Simulation summary

## bare CoSi2(111), ending in a Si-Co-Si trilayer, ordered monolayer of the amine C4H11N (R-NH2 → RNH2*, R = butyl), 2-molecule cell, 3.28 molecules/nm²
rev-vdW-DF2 results
remark: not checked against measurements
bare-surface work function Φ$_0$: 5.32 eV